First-principles data

| crystal | system | method | remark | thermochemical threshold energy at 0 K [eV] |
|---|---|---|---|---|
| the gas-phase ion-pair formation e⁻ + ScMe3 → ScMe2⁺ + CH3⁻ + e⁻ | - | r2SCAN-D4//ωB97X-D3(BJ) | not checked against measurements | 8.78 |
| gas-phase dissociative ionization e⁻ + SiH3(dmae) → SiH3⁺ + dmae + 2 e⁻ | dmae: 2-dimethylaminoethoxo | CCSD(T)//ωB97X-D3(BJ) | not checked against measurements | 12.89 |
| gas-phase dissociative ionization e⁻ + GeH2Et2 → GeH2Et⁺ + C2H5 + 2 e⁻ | - | PBE0-D3(BJ)//ωB97X-D3(BJ) | not checked against measurements | 10.26 |
| electron-induced dipolar dissociation of gaseous MoO2Cl2(AsH3) into O⁻ and MoOCl2(AsH3)⁺ | - | r2SCAN-D4//ωB97X-D3(BJ) | not checked against measurements | 11.71 |
| the gas-phase dissociative ionization e⁻ + SbMe2 → SbMe + CH3⁺ + 2 e⁻ | - | ωB97M-V//ωB97X-D3(BJ) | not checked against measurements | 12.03 |
| gas-phase dissociative electron attachment e⁻ + Ir(CO)(NH3) → Ir(NH3)⁻ (as loosely held pieces) + CO | - | CCSD(T)//ωB97X-D3(BJ) | not checked against measurements | 2.55 |
| gas-phase dissociative ionization e⁻ + ZnH(vinyl) → Zn(vinyl) + H⁺ + 2 e⁻ | - | B2GP-PLYP-D3(BJ)//ωB97X-D3(BJ) | not checked against measurements | 16.89 |
| EI fragmentation pathway NiS + e⁻ → Ni⁺ + S + 2e⁻ (gas phase) | - | PBE0-D3(BJ)//ωB97X-D3(BJ) | not checked against measurements | 11.18 |
| gas-phase dissociative attachment (e + Sc(SH)3 → SH⁻ + Sc(SH)2) | - | B2GP-PLYP-D3(BJ)//ωB97X-D3(BJ) | not checked against measurements | 1.84 |
| gas-phase DEA pathway of MnBr(CO)5 with MnBr(CO)4⁻ as the ionic fragment and CO as the neutral fragment | - | B2GP-PLYP-D3(BJ)//ωB97X-D3(BJ) | not checked against measurements; spin-contaminated | -0.64 |
| gas-phase CO⁺ formation via e⁻ + FeH(CO)3 → FeH(CO)2 + CO⁺ + 2e⁻ | - | PBE0-D3(BJ)//ωB97X-D3(BJ) | not checked against measurements; a ground state's spin is unsure | 15.60 |
| gas-phase NH2⁺ formation via e⁻ + GeF3(NH2) → GeF3 + NH2⁺ + 2e⁻ | - | CCSD(T)//ωB97X-D3(BJ) | not checked against measurements | 15.12 |
| gas-phase ion-pair formation e⁻ + InF3(thf) → InF2(thf)⁺ + F⁻ + e⁻ | thf: tetrahydrofuran | ωB97M-V//ωB97X-D3(BJ) | not checked against measurements | 8.63 |
| the gas-phase dissociative ionization e⁻ + SiCl(NH3) → Si(NH3)⁺ + Cl + 2 e⁻ | - | r2SCAN-D4//ωB97X-D3(BJ) | not checked against measurements | 10.91 |
| gas-phase CO⁺ formation via e⁻ + Fe(CO)3(NH3) → Fe(CO)2(NH3) + CO⁺ + 2e⁻ | - | B2GP-PLYP-D3(BJ)//ωB97X-D3(BJ) | not checked against measurements; spin-contaminated | 16.00 |
| the gas-phase dissociative electron attachment e⁻ + InH(OEt) → InH⁻ + OEt | - | r2SCAN-D4//ωB97X-D3(BJ) | not checked against measurements; a structure keeps a stray imaginary mode | 1.41 |
| gas-phase dissociative ionization e⁻ + BMe → B⁺ + CH3 + 2 e⁻ | - | ωB97M-V//ωB97X-D3(BJ) | not checked against measurements | 12.30 |
| gas-phase dissociative ionization e⁻ + AlMe2Et → AlMeEt⁺ + CH3 + 2 e⁻ | - | PBE0-D3(BJ)//ωB97X-D3(BJ) | not checked against measurements | 9.50 |
| the gas-phase ion-pair formation e⁻ + CF2CFCF2 → C2F3⁻ + CF2⁺ + e⁻ | parent molecule: pentafluoroallyl radical | CCSD(T)//ωB97X-D3(BJ) | not checked against measurements | 12.18 |
| gas-phase dissociative electron attachment e⁻ + Ge(CH2Ph)Cl3 → GeCl3 + CH2Ph⁻ | - | B2GP-PLYP-D3(BJ)//ωB97X-D3(BJ) | not checked against measurements | 2.08 |
| gas-phase DEA reaction ClCO + e⁻ → CCl⁻ + O | - | ωB97M-V//ωB97X-D3(BJ) | not checked against measurements | 6.08 |
| gas-phase EI fragmentation pathway Zn(SH)2 + e⁻ → [Zn(SH)]⁺ + SH + 2e⁻ | - | CCSD(T)//ωB97X-D3(BJ) | not checked against measurements | 11.77 |
| the gas-phase dissociative ionization e⁻ + AlH(OH) → AlH⁺ + OH + 2 e⁻ | - | CCSD(T)//ωB97X-D3(BJ) | not checked against measurements | 12.30 |
| the gas-phase dissociative ionization e⁻ + Ru(C2H4)(CO)3 → Ru(CO)3⁺ + C2H4 + 2 e⁻ | - | ωB97M-V//ωB97X-D3(BJ) | not checked against measurements; far from the other functionals | 8.59 |
| the gas-phase ion-pair formation e⁻ + TeCl(OEt) → TeCl⁻ + OEt⁺ (rearranged) + e⁻ | - | PBE0-D3(BJ)//ωB97X-D3(BJ) | not checked against measurements | 6.22 |
| gas-phase dissociative electron attachment e⁻ + ScHEt2 → ScEt2⁻ + H | - | ωB97M-V//ωB97X-D3(BJ) | not checked against measurements | 2.54 |
| gas-phase dissociative ionization e⁻ + Rh(thd) → Rh⁺ + thd + 2 e⁻ | thd: 2,2,6,6-tetramethyl-3,5-heptanedionato | ωB97M-V//ωB97X-D3(BJ) | not checked against measurements; a ground state's spin is unsure; spin-contaminated; an atom's spin-orbit lowering may be too small | 10.64 |
| gas-phase dissociative attachment (e + SiH(NH2)2 → NH2⁻ + SiH(NH2)) | - | r2SCAN-D4//ωB97X-D3(BJ) | not checked against measurements | 2.37 |
| gas-phase DEA pathway of C5F10O with CF3CFC(O)CF3⁻ as the ionic fragment and CF3 as the neutral fragment | parent molecule: perfluoro(3-methyl-2-butanone) | PBE0-D3(BJ)//ωB97X-D3(BJ) | not checked against measurements | -0.07 |
| gas-phase ion-pair formation e⁻ + Ta(NtBu)(NMe2)2 → Ta(NtBu)(NMe2)⁺ + NMe2⁻ + e⁻ | - | B2GP-PLYP-D3(BJ)//ωB97X-D3(BJ) | not checked against measurements | 9.43 |
| gas-phase dissociative ionization e⁻ + Ti(C5Me5)(OMe)3 → Ti(OMe)3⁺ + C5Me5 + 2 e⁻ | - | ωB97M-V//ωB97X-D3(BJ) | not checked against measurements | 9.62 |
| SiClBr⁺ formation from gas-phase SiClBr2 (e⁻ + SiClBr2 → SiClBr⁺ + Br + 2e⁻) | - | ωB97M-V//ωB97X-D3(BJ) | not checked against measurements | 11.41 |